DFT results

compound & case & method & remark & result \\
\hline
amorphous SiO$_{2}$ with a surface OH concentration of 4.1 × 10¹⁴ cm⁻² & etch step (*O)2Si(OH)2 + HF(g) → (*O)SiF(OH)2 + *OH (HF breaking the Si-O back bond), Si site, starting Si-O bonds (Å): 1.60, 1.63, 1.64, 1.64, cell 1.45 nm² & transition-state theory on RPBE//r2SCAN+rVV10 & r2SCAN+rVV10 missed its lab check on barriers; one patch of a glass that a learned potential made; one site of one small amorphous model; the surface is metastable, as it has a lower form & log10 of the rate constant (s⁻¹) from the adsorbed state at 25 °C -11.4; log10 of the rate constant (s⁻¹) from the adsorbed state at 250 °C -1.2; log10 of the rate constant (s⁻¹) from the adsorbed state at 600 °C 4.3 \\
NH$_{2}$/NH-terminated β-Si$_{3}$N$_{4}$(0001) (6.0 NH$_{2}$/nm², 6.0 NH/nm²) & etch step (*N)2(*NH)SiCl + HF(g) + H2O(g) → (*N)2(*NH)SiF + HCl(g) + H2O(g) (HF replacing Cl, with H2O as the proton's relay), simulation box with 1.50 nm² in-plane area & transition-state theory on HSE06-D3(BJ)//r2SCAN+rVV10 & r2SCAN+rVV10 missed its lab check on barriers; a higher saddle may lie on the way & log10 of the rate constant in s⁻¹ for reaction from the adsorbed state at 25 °C -19.7; log10 of the rate constant in s⁻¹ for reaction from the adsorbed state at 250 °C -5.3; log10 of the rate constant in s⁻¹ for reaction from the adsorbed state at 600 °C 2.5 \\